First-principles data

Compound	Symmetry	Case	Theory	Remark	Result	experiment
hexagonal As4MgRh6	No. 187	Rh-site Pt (Pt_Rh) (4-fold site), 1 out of 18	DFT-PBE	doubtful: it includes the strain energy of another functional's geometry	substitutional energy 0.36 eV	-
alpha-germanium telluride (11-20) surface	-	6.2 Å thick	DFT-PBEsol	-	specific surface energy 0.46 J m-2	-
trigonal Cd2S3Sn	No. 164	neutral vacancy on the S sublattice (V_S) (next to 3 Cd and 3 Sn), supercell of 24 atoms	DFT (r2SCAN)	-	mean outward NN displacement Δr around the defect -0.050 Å; displacement d_max of the most displaced host atom 0.303 Å	-
orthorhombic magnesium germanium phosphide (010) surface	No. 33	16.3 Å thick	DFT (r2SCAN)	-	VBM depth below vacuum 5.65 eV	-
monoclinic LiNb2O5	No. 10	-	DFT-PBEsol	-	cell volume per atom 12.0 A^3/atom	-
monoclinic SSe3Si2	No. 5	-	GLLB-SC	-	hole effective mass m_h* harmonically averaged over directions 1.179 mₑ	-
orthorhombic GeSi	No. 44	-1.2% biaxial strain in the (110) plane	DFT-PBEsol	-	calculated largest energy gap near the Fermi level 0.352 eV; calculated energy separation between the highest filled and lowest empty states 0.352 eV	Si0.5Ge0.5 (alloy, amorphous): optical gap 1.43 eV (film, hydrogenated a-Si,Ge:H, about 50 at.% Ge, magnetron sputtered, Tauc plot)
monoclinic Al2As5GaIn2	No. 6	-	PET-MAD-S 1.6+D3(BJ) (machine-learned potential)	-	E_f -0.46 eV atom⁻¹	-
trigonal IrRu (10-11) surface	No. 164	9.1 Å thick	DFT-PBEsol	-	average nearest-neighbour interatomic distance 2.574 Å; slab thickness d between the centres of the outermost atoms 8.613 Å; smallest interatomic separation 2.481 Å	-
tetragonal AgAu3IrPt	No. 99	-	DFT (r2SCAN)	doubtful: it includes the strain energy of another functional's geometry	alloy formation enthalpy from the P4mm parent compounds PtAg2Au3 and PtIr2Au3 74.39 meV per atom	-
monoclinic Al2GaLi3O6 (010) surface	No. 12	4.3 Å thick	vdW-DF-C09	-	CBM depth below vacuum 3.10 eV	-
α-BiLi (110) surface	-	11.8 Å thick	DFT (r2SCAN)	-	density of states within about 0.2 eV of the Fermi energy 0.356 states/eV per atom	-